First-principles data

When a freestanding sheet of In6TeS2Se3 is calculated with DFT-r2SCAN, the lattice constant a is 4.040 Å, the lattice constant b is 20.89 Å and the height between the outermost atoms is 5.656 Å.
We ran DFT (LDA) on a freestanding sheet of SnFBr (No. 11) (thickness of 3 layers) and found that its theoretical band gap is 3.11 eV.
We ran HSE06+D3 on a freestanding sheet of ordered ZrSe1.5Te0.5 (No. 9) (number of layers: 1) and found that its mean distance to the nearest neighbour is 2.713 Å, its height between the outermost atoms is 3.389 Å, its lattice constant a is 6.639 Å and its lattice constant b is 7.668 Å.
When the (010) surface of Y6AuSe5 (C2/m) (6.1 Å film) is calculated with vdW-DF-C09, the work function is 2.77 eV.
We ran vdW-DF-C09 on a (110) surface slab of Ga4Ca3Si2 (approximately 8 Å thick, indexed in the unit cell of the ordered structure) and found that its density of states within about 0.2 eV of the Fermi level is 0.506 states/eV per atom.
We ran PET-OMat-S (machine-learned potential) on a (010) slab of Ni4Co2La3 (No. 12) (4.0 Å slab) and found that its surface energy is 1.12 J/m2.
When a neutral Hf monovacancy (VHf) (site 2 of 4) in NbHf4CN4 (No. 160) (simulation box of 30 atoms) is calculated with DFT-PBEsol (remark: doubtful: it relaxed to a cell whose proportions differ from the given one's by over 8%), the density of states within about 0.4 eV of the Fermi level is 0.221 states/eV per atom.
We ran DFT-HSE06 on Al incorporated on the Ga sublattice (AlGa) in Ga2Pt3Mg2 (No. 166) (1 of 14 replaced) and found that its density of states within about 0.4 eV of the Fermi level is 0.197 states/eV per atom.